Simulation summary

When an F atom (in F5Mo; bonded to Mo; one of 5 alike) of the adsorbed product of the step MoF6 → MoF5* + F* on pristine platinum (111) substrate (surface coverage 0.94 nm⁻²) is calculated with r²SCAN+rVV10 (remark: the program warned about the relaxation's electronic state; the product may have lower forms), the bond length d(F-Mo) is 1.84 Å and the height h above the top non-H atom of the adsorbate-free slab is 4.4 Å.

We ran PBEsol ΔSCF on r²SCAN+rVV10 geometries on a Cl atom (bonded to Nb; Cl-Nb 2.44 Å) of intact adsorbed NbCl5 on clean α-Al2O3(0001) slab (surface coverage 0.73 nm⁻²) (remark: its lab check passed, but had no case like this; at best metastable, as a reacted form is lower; less sure, as electrons probably drifted into a level that the hole pulls down) and found that its Cl 2p3/2 BE (vs. E_vac of the adsorbate-free surface, one-point calibration to experiment) is 202.92 eV.

When the gas-phase dissociation Ni(Me-amd)2 → Ni(Me-amd) + Me-amd (Me-amd: N,N'-dimethylacetamidinato) is calculated with PBE0-D3(BJ)//ωB97X-D3(BJ) (remark: not checked against measurements), the bond cleavage energy at 0 K is 3.56 eV.

When an O atom (in C6O5W; bonded to C; 5.2 Å above the adsorbate-free surface's top heavy atom; one of 2 alike) of reacted W(CO)6 (split into C6O5W (on Al and N) and O (on Al)) on clean (10-10)-oriented AlN surface (surface coverage 1.08 nm⁻²) is calculated with PBEsol ΔSCF on r²SCAN+rVV10 geometries (remark: its lab check passed, but had no case like this; other products may be lower), the O 1s BE (vs. E_vac of the adsorbate-free surface, one-point calibration to experiment) is 537.93 eV.